In$_{2}$GaAlO$_{6}$ (indium gallium aluminum oxide) (space group #146), uniaxial strain ∥ [0001]: +1%
functional: mBJ
theoretical E$_{g}$^dir: 4.137 eV

PbGe$_{2}$SiO$_{8}$ (space group #65)
functional: HSE06@PBE
theoretical E$_{g}$^dir: 2.500 eV